{"compound": "V2IrSi2", "space_group": "P4/mbm", "method": "DFT-r2SCAN", "permittivity at 633 nm (ε1)": 10, "permittivity at 633 nm (ε2)": 25}
{"compound": "Pd2FeSc3", "space_group": "P4/mmm, tetragonal", "method": "DFT-r2SCAN", "mean Bader basin volume (Sc) [Å³]": 11.1, "mean Bader basin volume (Fe) [Å³]": 22.0, "mean Bader basin volume (Pd) [Å³]": 24.5}
{"compound": "NpIn3Br7", "space_group": "Cm, monoclinic", "method": "r²SCAN+U", "mean Bader basin volume (In) [Å³]": 32.5, "mean Bader basin volume (Np) [Å³]": 20.1, "mean Bader basin volume (Br) [Å³]": 38.6}
{"compound": "Ca4TiTa3N8", "space_group": "R-3m", "method": "DFT-r2SCAN", "bulk modulus [GPa]": 207}
{"compound": "CsRb2PdCl5", "space_group": "P4/mbm", "method": "r²SCAN+rVV10", "electrons per atom (filled shells, Cs 5p)": 6.0, "band centre from the valence band top (filled shells, Cs 5p) [eV]": -6.62, "electrons per atom (filled shells, Rb 4p)": 6.0, "band centre from the valence band top (filled shells, Rb 4p) [eV]": -8.96, "electrons per atom (filled shells, Pd 4d)": 8.8, "band centre from the valence band top (filled shells, Pd 4d) [eV]": -1.51}
{"compound": "Ag2Se2O7", "space_group": "P-1, triclinic", "method": "r²SCAN with spin–orbit coupling", "valence spin splitting [meV]": 0.00, "valence spin splitting coefficient α [eV Å]": 0.00, "conduction spin splitting [meV]": 0.00, "conduction spin splitting coefficient α [eV Å]": 0.00}
{"compound": "Hf4SiN2", "space_group": "Cmcm, orthorhombic", "method": "DFT-r2SCAN", "plasma frequency [eV]": 2.86, "rms Fermi velocity [×10⁵ m/s]": 3.46, "resistivity times mean free path [×10⁻¹⁶ Ω m²]": 22.6, "lowest plasma frequency [eV]": 2.06, "highest plasma frequency [eV]": 3.57, "resistivity times mean free path along best axis [×10⁻¹⁶ Ω m²]": 15.2}
{"compound": "Sn2PdTi6", "space_group": "P-62m, hexagonal", "method": "DFT-r2SCAN", "magnetic moment [μB per atom]": 0.00}
{"compound": "Ru3Y2", "space_group": "Cmce, orthorhombic", "method": "DFT-r2SCAN", "permittivity at 633 nm (ε1)": 2.7, "permittivity at 633 nm (ε2)": 24}
{"compound": "Al6Co5", "space_group": "Immm, orthorhombic", "method": "DFT-r2SCAN", "elastic constant (C11) [GPa]": 320, "elastic constant (C12) [GPa]": 81.9, "elastic constant (C13) [GPa]": 46.1, "elastic constant (C22) [GPa]": 308, "elastic constant (C23) [GPa]": 86.1, "elastic constant (C33) [GPa]": 313}
{"compound": "SrBa2F6", "space_group": "Immm, orthorhombic", "method": "DFT-r2SCAN", "field gradient Vzz (Ba) [×10²¹ V/m²]": -1.61, "field gradient's asymmetry (Ba)": 0.14, "quadrupole coupling size (Ba) [MHz]": 9.20, "highest NQR line (Ba) [MHz]": 4.61, "field gradient Vzz (Sr) [×10²¹ V/m²]": -1.14, "field gradient's asymmetry (Sr)": 0.66}
{"compound": "NbSb3(PO4)6", "space_group": "R3", "method": "DFT-r2SCAN", "hole mass (in the ab plane) [m_e]": 10, "hole mass (along c) [m_e]": 7.7}
{"compound": "AlNi14As", "space_group": "P4/mmm, tetragonal", "method": "DFT-r2SCAN", "calculated band gap [eV]": 0.00}
{"compound": "AuAgI2Cl2", "space_group": "C2/c, monoclinic", "method": "r²SCAN with spin–orbit coupling", "valence spin splitting [meV]": 0.00, "valence spin splitting coefficient α [eV Å]": 0.00, "conduction spin splitting [meV]": 0.00, "conduction spin splitting coefficient α [eV Å]": 0.00}
{"compound": "UYbPo4", "space_group": "Imm2, orthorhombic", "method": "r²SCAN+rVV10", "electrons per atom (filled shells, Yb 5d)": 1.8, "band centre from the Fermi level (filled shells, Yb 5d) [eV]": -3.90, "electrons per atom (filled shells, Yb 4f)": 13.6, "band centre from the Fermi level (filled shells, Yb 4f) [eV]": -0.78, "electrons per atom (filled shells, U 6d)": 2.5, "band centre from the Fermi level (filled shells, U 6d) [eV]": -2.81}
{"compound": "ZnHf2", "space_group": "I4/mmm, tetragonal", "method": "DFT-r2SCAN", "nearest neighbours (Hf–Zn) [Å]": 2.89}
{"compound": "Ag5Mg4Ca", "space_group": "P4/mmm, tetragonal", "method": "DFT-r2SCAN", "electrons per atom (filled shells, Ag 4d)": 9.9, "band centre from the Fermi level (filled shells, Ag 4d) [eV]": -5.27}
{"compound": "Co3La4O9", "space_group": "Pnma, orthorhombic", "method": "r²SCAN+U", "electrons per atom (filled shells, La 5d)": 1.2, "band centre from the valence band top (filled shells, La 5d) [eV]": -3.61, "electrons per atom (filled shells, La 4f)": 0.2, "band centre from the valence band top (filled shells, La 4f) [eV]": -2.65, "electrons per atom (filled shells, Co 3d)": 7.2, "band centre from the valence band top (filled shells, Co 3d) [eV]": -2.89}
{"compound": "In3Pt4MgSr2", "space_group": "P-4m2, tetragonal", "method": "DFT-r2SCAN", "mean Bader basin volume (Sr) [Å³]": 19.6, "mean Bader basin volume (Mg) [Å³]": 7.1, "mean Bader basin volume (Pt) [Å³]": 30.9, "mean Bader basin volume (In) [Å³]": 20.3}
{"compound": "Sr4Mg3Zn", "space_group": "P4/mmm", "method": "DFT-r2SCAN", "shear modulus [GPa]": 13.5, "Young's modulus [GPa]": 33.6, "Poisson ratio": 0.25, "density [g/cm³]": 2.91, "hydrostatic bulk modulus [GPa]": 22.0, "universal anisotropy index": 1.5}
{"compound": "Ga2Cu4Ba", "space_group": "I4/mcm, tetragonal", "method": "DFT-r2SCAN", "plasma frequency [eV]": 4.31, "rms Fermi velocity [×10⁵ m/s]": 5.04, "resistivity times mean free path [×10⁻¹⁶ Ω m²]": 15.0, "lowest plasma frequency [eV]": 4.08, "highest plasma frequency [eV]": 4.73, "resistivity times mean free path along best axis [×10⁻¹⁶ Ω m²]": 12.0}
{"compound": "Ga4Zn5", "space_group": "I4/mmm, tetragonal", "method": "DFT-r2SCAN", "reflectance (450 nm) [%]": 87, "reflectance (550 nm) [%]": 85, "reflectance (633 nm) [%]": 86, "reflectance (650 nm) [%]": 85}
{"compound": "C4H14Cl2N2OV", "space_group": "C2/c, monoclinic", "method": "r²SCAN+rVV10", "nearest neighbours (N–H) [Å]": 1.02, "nearest neighbours (H–C) [Å]": 1.09, "nearest neighbours (V–O) [Å]": 1.59, "nearest neighbours (V–Cl) [Å]": 2.30}
{"compound": "RbCaC2O6", "space_group": "C2/c, monoclinic", "method": "DFT-r2SCAN", "magnetic moment [μB per atom]": 0.10}
{"compound": "CoK2CsO2", "space_group": "I4/mmm, tetragonal", "method": "DFT-HSE06", "calculated least direct gap [eV]": 2.66}
{"compound": "GePH", "space_group": "Cmc2_1, orthorhombic", "method": "DFT-HSE06", "calculated band gap [eV]": 1.94}
{"compound": "SnCdAg2Se3S", "space_group": "Cm, monoclinic", "method": "r²SCAN+rVV10", "elastic constant (C11) [GPa]": 75.4, "elastic constant (C12) [GPa]": 35.5, "elastic constant (C13) [GPa]": 47.5, "elastic constant (C22) [GPa]": 76.1, "elastic constant (C23) [GPa]": 49.0, "elastic constant (C33) [GPa]": 65.6}
{"compound": "TlCsGeBr2Cl2", "space_group": "I4mm, tetragonal", "method": "r²SCAN+rVV10 shifted to the HSE06 gap", "refractive index at long wavelengths": 2.17, "electronic permittivity": 4.71, "refractive index at 589 nm": 2.53, "birefringence at long wavelengths": 0.071, "birefringence at 589 nm": 0.429, "onset of direct absorption at 1 per μm [eV]": 2.17}
{"compound": "C12H10FN3O", "space_group": "P2_1, monoclinic", "method": "r²SCAN+rVV10", "electron density of states mass [m_e]": 13, "effective density of conduction states at 300 K [per cm³]": 1.2e+21, "distance to the next conduction band [eV]": 0.00, "hole mass [m_e]": 5.0, "hole density of states mass [m_e]": 4.1, "effective density of valence states at 300 K [per cm³]": 2.1e+20}
{"compound": "Mg3Cr4P6O24", "space_group": "P-1, triclinic", "method": "r²SCAN+U", "mean Bader charge (Mg) [e]": 1.78, "mean Bader charge (Cr) [e]": 1.98, "mean Bader charge (P) [e]": 3.90, "mean Bader charge (O) [e]": -1.53}
{"compound": "InSr2", "space_group": "P-62m, hexagonal", "method": "DFT-r2SCAN", "elastic constant (C11) [GPa]": 36.1, "elastic constant (C12) [GPa]": 13.5, "elastic constant (C13) [GPa]": 17.9, "elastic constant (C33) [GPa]": 32.6, "elastic constant (C44) [GPa]": 19.1}
{"compound": "Zr2Se3", "space_group": "P2_1/m, monoclinic", "method": "DFT-r2SCAN", "nearest neighbours (Zr–Se) [Å]": 2.66}